Computed values

Q: What does r2SCAN give for a Ga atom (with a share of the trapped electrons; neighbours O at 1.85, 1.90 and 1.94 Å; H at 1.94 Å; nearest metal Ga at 2.45 Å; 1.68 Å from the defect) at an O vacancy holding one H (charge -1; as H on metal; the missing O was bonded to 3 Ga; nearest metals Ga at 1.7 Å, Ga at 1.8 Å, Ga at 2.2 Å, Zn at 2.9 Å and Ga at 3.1 Å) in amorphous oxide of Ga and Zn in the atomic ratio 2:1 (remark: not checked against measurements; a learned potential made the glass; metals trap two of the electrons; without the cell's charged background, about 0.2 eV higher per unit of positive charge; with the core hole its sign may differ)?
A: The initial-state Ga 1s binding-energy shift (relative to its element's mean in the defect-free film) is 0.09 eV and the initial-state Ga 1s binding-energy shift (relative to the same atom without the defect) is -0.07 eV.

Q: What does r2SCAN give for Pt diffusion via vacancies in Os in P6_3/mmc (substituting for Os, as a complex with a vacant Os site) (remark: this method missed its lab check on differences between solutes)?
A: The activation energy of diffusion with equilibrium vacancies is 6.09 eV and the activation energy of diffusion at a fixed vacancy concentration is 2.82 eV.

Task: estimate the DD-r2SCAN result for a vacancy–F defect pair (V_{Ge}–F_{i}) in Ge (charge-state-specific ground-state geometry) (remark: the spin is unsure).
Answer: lowest principal value of the elastic dipole (positive if it expands the crystal) (charge -1, Fermi level at the valence band top) -5.7 eV, middle principal value of the elastic dipole (positive if it expands the crystal) (charge -1, Fermi level at the valence band top) -3.1 eV and highest principal value of the elastic dipole (positive if it expands the crystal) (charge -1, Fermi level at the valence band top) 6.1 eV

Q: What does HSE06 give for Bi on Sn's site in rutile SnO2 in P42/mnm (charge 0, spin 1/2, about D2h symmetry)?
A: The net spin on all the Bi atoms is 0.22 electrons, the net spin on all the O atoms is 0.74 electrons and the net spin on all the Sn atoms is 0.04 electrons.

Q: What does rev-vdW-DF2 give for an ordered monolayer of the thiol C6H6S (R-SH → RS* + H*, R = phenyl, H* on a surface anion) on clean rutile GeO2(110) (surface density 3.74 molecules per nm², 2 in each cell) (remark: this kind of calculation missed its lab check; sensitive to the slab's thickness; such changes were mostly too negative)?
A: The change in work function on coating (the step in the vacuum level, with no band bending) is -1.90 eV.

Task: estimate the r2SCAN+rVV10 result for the reaction ScI* + F* + HI(g) → ScI2* + HF(g) at a top Sc atom (originally bonded to 5 F) on ScF3(100) at its fivefold site (1.62 nm² cell) (remark: not checked against measurements; a state may be metastable; includes a rearrangement of the surface).
Answer: reaction energy of the ligand's uptake 0.12 eV

Task: estimate the HSE06 result for a Si dangling bond (backed by three Si) near the interface of HfSiO4 on Si(001) (0.6 Å into the Si from interface 1, the upper (001) face of Si against HfSiO4, total charge +1, reaction: Si-H → bare Si + H in a nearby bond) (remark: one path at one site in one model; this method missed its lab check).
Answer: energy of the transition state relative to the neutral passivated site alone and a hole at the valence edge of Si 2.20 eV and energy of the final state relative to the neutral passivated site alone and a hole at the valence edge of Si 1.26 eV

Q: What does RPBE//rev-vdW-DF2 give for Al(CH3)Cl2* dissociating to AlCl2* + CH3* on Al/Cu-terminated η2 CuAl(001) in the b < c < a axis convention (remark: this method puts whole depositions too far uphill)?
A: The reaction energy (each species adsorbed separately) is 0.43 eV.

Task: estimate the PBEsol on HSE06 geometries result for a S–Sr defect pair (SO–SrHf) in monoclinic HfO2 (charge -1, spin 1/2, on the O site with 3 Hf at a mean 2.08 Å, about C1 symmetry, nucleus: S with 2 O at 2.33 to 2.56 Å, 3 Hf at 2.44 to 2.73 Å and 1 Sr at 2.92 Å, part of the defect and with the most spin) (remark: this charge is never the stable one; the isotropic part lacks core polarization).
Answer: isotropic ³³S hyperfine coupling a 28.4 MHz and axial ³³S hyperfine coupling b (A∥ = a + 2b) 55.3 MHz

Task: estimate the r2SCAN+rVV10 result for a cluster of 3 Rh atoms on the bare RuAl(110) surface (lowest-energy isomer identified, without surface reaction) (remark: this method missed its lab check; the program warned about an electronic state; the slab's magnetism may be an artefact).
Answer: binding energy per atom against isolated adatoms (positive if bound) 0.25 eV and energy to detach one atom as an isolated adatom 0.58 eV

Q: What does PBE0-D3(BJ)/SMD//B3LYP-D4 with no outer waters give for [Ir(H2O)6]^3+ + C3H4N2 <=> [Ir(C3H4N2)(H2O)5]^3+ + H2O (aqueous) (ligand, in any protonation state: pyrazole) (remark: the same calculation in ωB97M-V/SMD missed its lab check; the method's mean absolute error on like measurements is 10.0 log units)?
A: The log10 of the binding constant at 25 °C is 13.1.

Q: What does r2SCAN on HSE06 geometries give for a C–Si defect pair (CO–SiZr) in m-ZrO2 (charge +1, spin 1/2, on the O site with 4 Zr at a mean 2.21 Å, about C1 symmetry, nucleus: Zr with 7 O at 2.02 to 2.41 Å, 3.39 Å from the atom with the most spin) (remark: this charge is never the stable one; the isotropic part lacks core polarization; in a test radical the isotropic part was over 25% off the all-electron value)?
A: The axial ⁹¹Zr hyperfine coupling b (A∥ = a + 2b) is -1.70 MHz.

Q: What does r2SCAN+rVV10 give for Si2Cl6 on fluorinated β-Ga2O3(010) (2.9 terminal F and 8.7 bridging F per nm²) (intact molecule, surface coverage 0.73 nm^-2) (remark: not checked against measurements; the surface is metastable, as it has a lower form)?
A: The adsorption energy (negative if bound) is -1.03 eV.

Task: estimate the r2SCAN+rVV10 result for a loss peak (mostly the O-H stretch of weakly hydrogen-bonded OH bonded to Si; the higher in wavenumber of 2 such) in the infrared difference spectrum (after less before, reacting groups only, field normal to the surface, 20 cm-1 line width) of the step O-HfBr3* + H → O-HfBr2* + HBr (earlier: HfBr4 binds at O-H and loses Br as HBr) on α-cristobalite SiO2(101) with 4.9 single silanols per nm² (1.6 nm² cell) (remark: such values missed their lab check in r2SCAN+rVV10; the product may have lower forms).
Answer: harmonic wavenumber 3757 cm-1

Q: What does TASK on r2SCAN geometries give for F-43m ZnSe containing 6.9×10²⁰ cm⁻³ of P_Se defects (3.12% of Se sites) (neutral dopants in a periodic supercell, undoped r2SCAN lattice parameters, without SOC) (remark: the same calculation in HSE06 missed its lab check)?
A: The rise of the absorption edge (undoped host with as many holes in rigid bands) is 0.273 eV, the optical effective mass (undoped host with as many holes in rigid bands) is 0.694 m_e and the unscreened plasma energy (undoped host with as many holes in rigid bands) is 1.17 eV.

Task: estimate the RPBE//r2SCAN+rVV10 result for the ligand transfer F* + TiCl4 → Cl* + TiFCl3, which hands Cl to a top Y atom (originally bonded to 3 O and 3 F) on fluorinated bixbyite Y2O3(111), with 3.1 F per nm² (1.94 nm² cell) (remark: not checked against measurements; the ligand ends on another atom).
Answer: reaction energy (from the separated reactants to the separated products) -0.44 eV